Task: estimate the LAK on r²SCAN geometries result for an O atom (bonded to 3 In; 3.73 Å from the defect) at interstitial H (charge -1; as H on metal; nearest metals In at 1.8 Å, Zn at 1.9 Å, Zn at 2.1 Å, Zn at 2.3 Å and In at 3.2 Å) in a-InGaZnO4 obtained at a quenching rate of 3 K ps⁻¹ (remark: such values missed their lab check; a learned potential made the glass; usually not the lowest form at this charge; includes a lasting rearrangement of the glass; the sign means little, as η is near 1).
Answer: quadrupole coupling C_Q of ¹⁷O -1.59 MHz